Calculated properties

Calculations on the (001) surface of Sc2InN3 (Immm) (14.5 Å film) with DFT-LDA (remark: doubtful: it includes the strain energy of another functional's geometry) yield a surface energy per unit area of 3.04 J/m^2. With DFT (PBEsol), we obtain for the N5Nb3V2 (010) surface (Amm2) (7.1 Å thick film) a surface energy per unit area of 3.40 J/m^2. Calculations on the (11-20) surface of WSiC2 (P3m1) (6.2 Å film) with DFT (PBEsol) yield a surface energy per unit area of 2.22 J/m^2. With revPBE, we obtain for the zirconium(III) nitride (10-10) surface (P6_3/mmc) (5.5 Å thick film) (remark: doubtful: it includes the strain energy of another functional's geometry) a surface energy per unit area of 1.45 J/m^2. Calculations on the yttrium oxytelluride (100) surface (I4/mmm) (7.8 Å thick film) with DFT-LDA (remark: doubtful: it includes the strain energy of another functional's geometry) yield a surface energy per unit area of 1.27 J/m^2. Calculations on the fluorite-type PtSn2 (111) surface (15.1 Å thick film) with DFT (PBE) yield a surface energy per unit area of 0.49 J/m^2. With r2SCAN meta-GGA, we obtain for the (100) surface of MnP-type PdSi (Pnma) (8.3 Å film) a surface energy per unit area of 1.65 J/m^2. Calculations on the AgAlCo (100) surface (I4mm) (4.3 Å thick film) with PET-OMat-S (machine-learned potential) yield a surface energy per unit area of 1.49 J/m^2. With PET-OMAD-S (machine-learned potential), we obtain for the ordered Ge0.5Si0.5O2 (100) surface (Pmn2_1) (8.4 Å thick film) a surface energy per unit area of 2.22 J/m^2. With PET-OMat-S (machine-learned potential), we obtain for the PSbW (010) surface (Cmc2_1) (12.1 Å thick film) a surface energy per unit area of 0.85 J/m^2. Calculations on the BrSW (001) surface (F-43m) (5.0 Å thick film) with PET-OMat-S (machine-learned potential) yield a surface energy per unit area of 0.19 J/m^2. Calculations on the (010) surface of Sr2CuO3 (Immm) (4.0 Å film) with DFT (PBE) yield a surface energy per unit area of 0.88 J/m^2. Calculations on the Mo2Si6W (001) surface (C222) (6.6 Å thick film) with revPBE (remark: doubtful: it includes the strain energy of another functional's geometry) yield a surface energy per unit area of 1.93 J/m^2. Calculations on the hexagonal tungstia (11-20) surface (P6/mmm) (4.9 Å thick film) with DFT (PBE) (remark: doubtful: it includes the strain energy of another functional's geometry) yield a surface energy per unit area of 1.84 J/m^2. Calculations on the (11-20) surface of Y4AgHg2In (R-3m) (10.3 Å film) with r²SCAN+rVV10 (remark: doubtful: it includes the strain energy of another functional's geometry) yield a surface energy per unit area of 1.17 J/m^2. Calculations on the (010) surface of orthorhombic Sr2Si (Pnma) (10.3 Å film) with DFT (PBE) yield a surface energy per unit area of 0.58 J/m^2. With PET-OMAD-S (machine-learned potential), we obtain for the PtSi2Ti (100) surface (Pmn2_1) (3.6 Å thick film) a surface energy per unit area of 1.52 J/m^2. Calculations on the (11-20) surface of Ga2PSb (P3m1) (4.1 Å film) with DFT-LDA yield a surface energy per unit area of 0.52 J/m^2. Calculations on the ordered PbS0.4Se0.6 (110) surface (C2/m) (8.2 Å thick film) with PET-OMAD-S (machine-learned potential) yield a surface energy per unit area of 0.43 J/m^2. Calculations on the (010) surface of Ru2NiAl3 (Cmmm) (18.5 Å film) with DFT (PBE) (remark: doubtful: it includes the strain energy of another functional's geometry) yield a surface energy per unit area of 2.19 J/m^2. With r²SCAN+rVV10, we obtain for the Al5Mo (10-10) surface (P6_322) (8.5 Å thick film) (remark: doubtful: it includes the strain energy of another functional's geometry) a surface energy per unit area of 2.27 J/m^2. Calculations on the α-anhydrous cadmium sulfate (100) surface (6.6 Å thick film) with DFT (PBE) yield a surface energy per unit area of 0.31 J/m^2. Calculations on the NbO4V (100) surface (I-4m2) (7.8 Å thick film) with DFT (PBEsol) (remark: doubtful: it includes the strain energy of another functional's geometry) yield a surface energy per unit area of 0.87 J/m^2. Calculations on the AlN6Sc5 (100) surface (C2/m) (4.7 Å thick film) with DFT (PBE) yield a surface energy per unit area of 2.90 J/m^2.